| Crystal | Symmetry | Functional | Average volume per atom [Å^3/atom] |
|---|---|---|---|
| CsK$_{2}$CeBr$_{6}$ | P2$_{1}$/c | r2SCAN+U | 41.5 |
| CaBiRuO$_{6}$ | P$\bar{3}$1c | r2SCAN | 13.7 |
| SrMgZn2Ga | Imm2 | r2SCAN | 21.9 |
| C$_{10}$H$_{15}$Cl$_{2}$N$_{3}$Zn | P$\bar{1}$ | r2SCAN+rVV10 | 9.8 |
| Hf$_{6}$Co$_{5}$Ru | Immm | r2SCAN | 16.1 |
| LaMn$_{4}$Si$_{2}$ | P4$_{2}$/mnm | r2SCAN | 17.4 |
| RbAmTe$_{2}$ | R$\bar{3}$m | r2SCAN+rVV10 | 38.6 |
| La$_{3}$ScIn$_{2}$ | Ibam | r2SCAN | 32.5 |
| YScCu$_{2}$As$_{4}$ | P4mm | r2SCAN | 17.8 |
| Ta$_{4}$W$_{3}$Mn | P4/mmm | r2SCAN | 16.2 |
| UZrSe4 | C2/m | r2SCAN+rVV10 | 28.5 |
| W$_{2}$RhPt | Cmmm | r2SCAN | 14.9 |
| HfMn$_{2}$Al$_{10}$ | Cmcm | r2SCAN | 15.3 |
| LaScAl | P4/nmm | r2SCAN | 26.6 |
| ScMg2CSb | P4/mmm | r2SCAN | 17.7 |
| HfZr$_{2}$Cu$_{4}$Si$_{4}$ | Immm | r2SCAN | 14.7 |